{"formula": "MAX-phase InZr2N", "measured": "a = 3.27, c = 14.83 Å (MAX phase), density = 7.53 g/cm³ (hexagonal, X-ray density)", "xc": "r²SCAN", "unit-cell edge length a [Å]": 3.287, "c-axis lattice parameter [Å]": 14.95, "volumetric mass density [g/cm^3]": 7.393, "nearest-neighbor distance averaged over all atoms [Å]": 2.488, "mean In–neighbor distance (12 nearest neighbors) [Å]": 3.205}
{"formula": "Al3Pt2", "sg": "P-3m1", "case": "substitutional Na on the Al site (6-fold site), 1 out of 18", "xc": "r²SCAN", "unit-cell edge length a [Å]": 4.227, "c-axis lattice parameter [Å]": 5.208, "mean distance between the dopant and its 6 nearest neighbours [Å]": 2.682, "relative variation of the volume per atom [%]": 1.117}